SrZn₂InGa(100) surface (Imm2, No. 44), 8.7 Å film by HSE06 (remark: doubtful: it includes the strain energy of another functional's geometry) => E_surf 0.84 J m⁻²
La₂Cu₂O₅(100) surface (Pbam, No. 55), 10.8 Å film by SevenNet-l3i5 (machine-learned potential) => E_surf 1.26 J m⁻²
Zr₂O(112̄0) surface (P3̄m1, No. 164), 6.5 Å film by r²SCAN+rVV10 => E_surf 2.18 J m⁻²
Au2Ag8In (C2/m), (001) surface, 18.7 Å film by SOGGA (remark: doubtful: it includes the strain energy of another functional's geometry) => E_surf 1.35 J m⁻²
HfTiMoCu (P4mm), (110) surface, 6.9 Å film by PBEsol => E_surf 2.19 J m⁻²
LaNi₂Ga(101̄0) surface (P6₃/mmc, No. 194), 3.6 Å film by PET-OMat-S (machine-learned potential) => E_surf 1.35 J m⁻²
Ba₂AuCu(112̄0) surface (R3m, No. 160), 11.4 Å film by LDA (remark: doubtful: it includes the strain energy of another functional's geometry) => E_surf 0.61 J m⁻²
Sr₃V₂O₈ (strontium orthovanadate) (C2, No. 5), (100) surface plane, 8.7 Å film by r2SCAN (remark: doubtful: it includes the strain energy of another functional's geometry) => E_surf 0.79 J m⁻²
Ca₄La₂As₃O₂(101) surface (I4/mmm, No. 139), 8.9 Å film by LDA (remark: doubtful: it includes the strain energy of another functional's geometry) => E_surf 0.96 J m⁻²
MgCdZn₃Te₅(100) surface (Imm2, No. 44), 4.4 Å film by r2SCAN => E_surf 0.26 J m⁻²
ZnMoN₂(112̄0) surface (P6₃mc, No. 186), 5.8 Å film by HSEsol (remark: doubtful: it includes the strain energy of another functional's geometry) => E_surf 2.85 J m⁻²
Al₂BAs₃(010) surface (Imm2, No. 44), 11.4 Å film by optPBE-vdW => E_surf 1.05 J m⁻²
Cs2PtH4 (P42/mnm), (100) surface, 12.2 Å film by PBEsol => E_surf 0.18 J m⁻²
TiTa2NbC4 (I-4m2), (100) surface, 6.6 Å film by PBEsol => E_surf 1.77 J m⁻²
InAlAsSb(112̄0) surface (P3m1, No. 156), 4.3 Å film by PBEsol => E_surf 0.43 J m⁻²
RbAg₃Se₂(100) surface (C2/m, No. 12), 15.0 Å film by MACE-MPA-0 (machine-learned potential) => E_surf 0.44 J m⁻²